Simulation summary

When monoclinic AlF2Br (space group C2/m, monoclinic) is calculated with GLLB-SC, the calculated minimum direct band gap is 8.157 eV. When C4H8N10O8 (space group P-1) (at 1 GPa) is calculated with DD-RSH-CAM, the calculated minimum direct band gap is 5.537 eV. We ran hybrid DFT (HSE06) on Sr3AsClBr2 (space group P4/mmm) (-0.5% biaxial strain in the (001) plane) and found that its calculated minimum direct band gap is 2.294 eV, its hole eff. mass (directional harmonic avg.) is 0.403 m₀, its E(ε) − E(0) is 0.577 meV/atom and its mean in-plane stress σ_∥ (positive = tensile) is -0.446 GPa. When monoclinic O2BrF (space group Cc, monoclinic) (at 1 GPa) is calculated with DD-RSH-CAM, the calculated minimum direct band gap is 6.643 eV. When orthorhombic LaAuS2 (space group Pnnm, orthorhombic) is calculated with DD-RSH-CAM, the calculated minimum direct band gap is 2.790 eV. When cubic SnHg3S4 (space group P-43m, cubic) is calculated with GW (G₀W₀@r2SCAN), the calculated minimum direct band gap is 1.603 eV. We ran DFT (LDA) on monoclinic PbTiAs2O8 (space group C2/m, monoclinic) and found that its calculated minimum direct band gap is 2.454 eV. We ran revPBE0 on monoclinic C6H18BGaO (space group P21/c, monoclinic) (at 2 GPa) and found that its calculated minimum direct band gap is 8.075 eV.